Computed values

Formula, Space group, Theory, "Sommerfeld coefficient γ in r2SCAN, with any correction for spin-orbit coupling [mJ/(mol K²)]", "Superconducting temperature by anisotropic Eliashberg theory in r2SCAN, with any correction for spin-orbit coupling [K]", Electron-phonon coupling λ, Superconducting temperature by isotropic Eliashberg theory [K], "Spread of the superconducting gap over the Fermi surface in r2SCAN, with any correction for spin-orbit coupling [%]", "London penetration depth without defects in r2SCAN, with any correction for spin-orbit coupling [nm]"
Ti₄TaC₄, I4/m, "Eliashberg theory (on r²SCAN's linear response, with PBEsol's spin-orbit correction)", 13.81, 1.7, 0.47, 1.4, 62, 65